DFT results

1. Sc₃As₂ in Pnma, no. 62, face: (0 1 3): r2SCAN meta-GGA (013) surface energy (lowest-energy termination) 0.99 J/m2, work function of the most stable (013) termination 3.49 eV